Computed values

formula	symmetry	theory	density [g/cm3]	decomposition energy ΔE_d (compound minus competing phases) [meV atom⁻¹]
Li₄Cr₃VO₈	C2/m	r2SCAN+U	4.28	4